Computed values

Pt(111) with adsorbed Pt(CH3)2(CO)2 by rev-vdW-DF2 => vibrational zero-point energy change accompanying adsorption 0.02 eV, q_ads (Bader) 0.08 e, work function change upon adsorption at one adsorbate per 1.29 nm² -0.21 eV, highest harmonic vibrational frequency of the adsorbate 3084 1/cm
CH3NCH2/CoSi2(110) with mixed Co/Si termination by rev-vdW-DF2 => vibrational zero-point energy change accompanying adsorption 0.06 eV, q_ads (Bader) -1.27 e, work function change upon adsorption at one adsorbate per 1.21 nm² -0.46 eV, highest harmonic vibrational frequency of the adsorbate 3010 1/cm
Ir(100) with adsorbed IrF5 by rev-vdW-DF2 => vibrational zero-point energy change accompanying adsorption 0.01 eV, q_ads (Bader) -1.19 e, work function change upon adsorption at one adsorbate per 1.19 nm² 0.81 eV, highest harmonic vibrational frequency of the adsorbate 596 1/cm
Ni(dmap)2 adsorbed on Al-terminated Ni2Al3(10-11), dmap: 1-dimethylamino-2-propoxide by rev-vdW-DF2 => vibrational zero-point energy change accompanying adsorption 0.01 eV, q_ads (Bader) -3.23 e, work function change upon adsorption at one adsorbate per 1.93 nm² -1.13 eV, highest harmonic vibrational frequency of the adsorbate 3071 1/cm
HBr* on Al-terminated D0₂₃ (tI16) ZrAl3(110) by rev-vdW-DF2 => vibrational zero-point energy change accompanying adsorption 0 eV, q_ads (Bader) -0.15 e, work function change upon adsorption at one adsorbate per 1.47 nm² 0.15 eV, highest harmonic vibrational frequency of the adsorbate 1837 1/cm
Ni(Me-amd)2 adsorbed on Al-terminated NiAl(100), Me-amd: N,N'-dimethylacetamidinate by rev-vdW-DF2 (remark: some starts fell apart, so it may be short-lived) => vibrational zero-point energy change accompanying adsorption 0.04 eV, q_ads (Bader) -3.67 e, work function change upon adsorption at one adsorbate per 1.49 nm² -1.03 eV, highest harmonic vibrational frequency of the adsorbate 3074 1/cm
CH2CHCHCO adsorbed on Al/Ru-terminated RuAl(110) by rev-vdW-DF2 => vibrational zero-point energy change accompanying adsorption 0.02 eV, q_ads (Bader) -1.26 e, work function change upon adsorption at one adsorbate per 1.01 nm² -0.31 eV, highest harmonic vibrational frequency of the adsorbate 3033 1/cm
Rh(hfac)(CO)2/Rh(100), hfac: hexafluoroacetylacetonate by rev-vdW-DF2 => vibrational zero-point energy change accompanying adsorption -0.1 eV, q_ads (Bader) -1.11 e, work function change upon adsorption at one adsorbate per 1.82 nm² 0.35 eV, highest harmonic vibrational frequency of the adsorbate 3085 1/cm
SiBr2Cl2 on ZrSi2(021) (axes c < a < b), Si termination by rev-vdW-DF2 => vibrational zero-point energy change accompanying adsorption 0.02 eV, q_ads (Bader) -0.06 e, work function change upon adsorption at one adsorbate per 0.92 nm² -0.30 eV, highest harmonic vibrational frequency of the adsorbate 580 1/cm